{"compound": "LiZnVO4", "space_group": "R3", "system": "gap: HSE06, wavelength: 589, thickness: 500", "method": "an independent-particle absorption spectrum (r²SCAN, shifted to HSE06's gap)", "calculated blueshift of the optical absorption onset from the electronic band gap [eV]": 0.06, "index of refraction at 589 nm": 1.94, "double refraction for 589 nm light": 0.014}
{"compound": "KZnP", "space_group": "P-6m2", "system": "gap: HSE06, wavelength: 589, thickness: 500", "method": "an independent-particle absorption spectrum (r²SCAN, shifted to HSE06's gap)", "calculated blueshift of the optical absorption onset from the electronic band gap [eV]": 0.14, "index of refraction at 589 nm": 2.97, "double refraction for 589 nm light": 1.030}
{"compound": "TlZnF₃", "space_group": "Pm3̄m", "system": "gap: HSE06, wavelength: 589, thickness: 500", "method": "an independent-particle absorption spectrum (r²SCAN, shifted to HSE06's gap)", "calculated blueshift of the optical absorption onset from the electronic band gap [eV]": 0.16, "index of refraction at 589 nm": 1.86, "double refraction for 589 nm light": 0.000}